First-principles data

[r²SCAN+rVV10] Si(100)-(2×1) slab with one OH at the same end of every dimer in a row and one H at the opposite end, O atom (in CO2; bonded to C) of reacted CO2 (inserted into a surface Si-Si bond), adsorbed at an areal density of 0.85/nm² (remark: other products may be lower): r(O-C) = 1.21 Å, z − z(top heavy atom of the adsorbate-free surface) = 0.4 Å
[transition-state theory on rev-vdW-DF2//r²SCAN+rVV10] TiN(100) (clean surface), tricarbonyl(1,3-cyclohexadiene)ruthenium adsorbed on a full inhibitor layer of acetic acid (bound by AcOH → C2H3O2* + ½ H2; 5.6 per nm²), less one molecule per cell,, in-plane cell area 1.78 nm², pressure of the gas 10 Pa (remark: not checked against measurements; with estimated vibrations): log10(equilibrium coverage) of the molecularly adsorbed species at 250 °C, as a fraction of sites and with reactions neglected = -5.7
[r²SCAN+rVV10] Mo(110) bearing 0.9 terrace Br per nm², etch step *Mo + *Br → MoBr(g) (the Mo is an adatom, and takes Br from the terrace), simulation cell with a 1.12 nm² cross-section parallel to the surface: Bader charge of the reacting Br atom at the transition state = -0.58 e
[HSE06] Cd on Ga's site in free-standing monolayer GaS: charge state with the lowest formation energy at midgap EF = -1 e, upper limit of the stable charge-state range = 1 e, lowest thermodynamically stable charge state = -1 e